First-principles data

Q: What does r²SCAN give for RuCuP (Pmn2₁)?
A: The E_form is -0.4 eV per atom.

Task: estimate the r²SCAN result for Ag₆Au₂Se₃S (C2).
Answer: E_form -0.1 eV per atom

Q: What does r²SCAN give for CaPO₃ (P2₁/c)?
A: The E_form is -2.8 eV per atom.

Task: estimate the r²SCAN result for V₃Fe (Fm-3m).
Answer: E_form -0.1 eV per atom

Q: What does r2SCAN+U give for Ba₃ZnPu₂O₉ (P-3m1)?
A: The E_form is -3.0 eV per atom.

Q: What does r²SCAN give for CoAsTe (Pbca)?
A: The E_form is -0.2 eV per atom.

Task: estimate the r²SCAN result for Nd₂(HPO₃)₃·H₂O (P2₁/c).
Answer: E_form -2.3 eV per atom

Task: estimate the r2SCAN+rVV10 result for Ba₂SnAs₂ (P2₁/c).
Answer: E_form -1.1 eV per atom

Task: estimate the r²SCAN result for K₅BiO₅ (C2).
Answer: E_form -1.4 eV per atom

Task: estimate the r²SCAN result for CaTiS₃ (calcium titanium sulfide) (Pnma).
Answer: E_form -1.8 eV per atom

Task: estimate the r²SCAN result for CaBi₂S₂F₄ (I4/mmm).
Answer: E_form -2.3 eV per atom

Q: What does r²SCAN give for YPtZn₄ (Cmcm)?
A: The E_form is -0.5 eV per atom.

Q: What does r2SCAN+rVV10 give for LaTe₂ (lanthanum ditelluride) (Pma2)?
A: The E_form is -1.6 eV per atom.

Task: estimate the r²SCAN result for Ag₅Al₂ (C2/c).
Answer: E_form 0.0 eV per atom

Task: estimate the r²SCAN result for Sc₂VRu₃ (Cmmm).
Answer: E_form -0.6 eV per atom

Q: What does r²SCAN give for K₃GdGe₃O₈(OH)₂ (Pnma)?
A: The E_form is -2.1 eV per atom.

Q: What does r2SCAN+rVV10 give for BiCu2InSe4 (I-42m)?
A: The E_form is -0.3 eV per atom.

Task: estimate the r²SCAN result for Sr₅Cu₂In (I4/mcm).
Answer: E_form -0.2 eV per atom

Q: What does r²SCAN give for Ti3InN (Cmmm)?
A: The E_form is -1.0 eV per atom.

Q: What does r²SCAN give for Sr₃LaNb₃O₁₂ (R3)?
A: The E_form is -3.3 eV per atom.

Q: What does r2SCAN+rVV10 give for C₂H₁₈MgN₂O₁₂S₂ (P-1)?
A: The E_form is -1.1 eV per atom.

Q: What does r²SCAN give for NiPt3 (I4/mmm)?
A: The E_form is -0.1 eV per atom.

Task: estimate the r²SCAN result for Ba₄Mg₃H₁₄ (P-62m).
Answer: E_form -0.5 eV per atom

Task: estimate the r2SCAN+rVV10 result for Cs₉AlO₄ (I4/mcm).
Answer: E_form -1.4 eV per atom

Q: What does r²SCAN give for Y₈PtSe₄S₃ (R-3m)?
A: The E_form is -2.0 eV per atom.

Q: What does r2SCAN+rVV10 give for UCl3·7H2O (P-1)?
A: The E_form is -1.3 eV per atom.

Task: estimate the r²SCAN result for YPtGa2Al4 (P4/mmm).
Answer: E_form -0.7 eV per atom

Task: estimate the r²SCAN result for CuAg₄ (I4/mmm).
Answer: E_form 0.1 eV per atom

Task: estimate the r²SCAN result for LiLaTh2N4 (Cmcm).
Answer: E_form -1.6 eV per atom

Q: What does r2SCAN+rVV10 give for KCaErCl₆ (P-31c)?
A: The E_form is -2.7 eV per atom.

Task: estimate the r²SCAN result for K7Au5O2 (Immm).
Answer: E_form -0.7 eV per atom

Task: estimate the r²SCAN result for CuAlAsO (P4/nmm).
Answer: E_form -1.1 eV per atom